First-principles data

Crystal & Symmetry & Case & Functional & Remark & Result \\
\hline
(101)-oriented alpha-cristobalite SiO$_{2}$ with 4.9 Q3 Si-OH surface sites per nm² & - & band of the rock of CH3 bonded to C (the highest in wavenumber of 3 such; 4 modes per cell) at the reacting site after the step O-H* + Mo(NtBu)2(NMe2)2 → O-Mo(NtBu)2(NMe2)* + HNMe2, computational cell 1.6 nm² in area & r2SCAN+rVV10 & such values missed their lab check in r2SCAN+rVV10; the product may have lower forms & position of the band's lowest-lying mode in the harmonic approximation 1037 cm-1; ω$_{harm}$ (highest mode of the band) 1042 cm-1 \\
non-crystalline AlOF & - & ligand transfer F* + In(CH3)3 → CH3* + InF(CH3)2, which hands CH3 to a top Al atom (originally bonded to 4 F and 2 O), periodic surface cell, 1.39 nm² in area & ωB97M-V//r2SCAN+rVV10 & not checked against measurements; one site of one small amorphous model; the starting site has a lower form & energy of adsorption before the reaction step (negative if bound) -1.42 eV; E$_{rxn}$, isolated reactants to isolated products 1.00 eV; reaction energy before product desorption, relative to the separated reactants -0.05 eV; product desorption energy 1.05 eV \\
entrance-channel complex of the protolysis Zn(C$_{2}$H$_{5}$)$_{2}$(g) + (CH$_{3}$)$_{3}$CNH$_{2}$(g) → Zn((CH$_{3}$)$_{3}$CNH)(C$_{2}$H$_{5}$)(g) + C$_{2}$H$_{6}$(g) & - & spin-zero state & ωB97X-D3(BJ) & - & hydrogen–carbon distance for the bond that the reaction forms 3.10 Å; H-C MBO (bond formed on reaction) 0.00 \\
hexagonal La2O3 & P-3m1 & Hf on La's site next to interstitial O, charge -1, C3 but nearly C3v symmetry, local vibrational mode: the 3rd highest of 4, mostly of atoms other than the defect's O, 2-fold degenerate & r2SCAN & its lab check passed, but had no case like this; the structure may be metastable in r2SCAN; may lie within the host's longitudinal optical band & ω$_{harm}$ 560 cm-1; harmonic mode frequency computed with fewer finite displacements for comparison across exchange-correlation functionals 562 cm-1 \\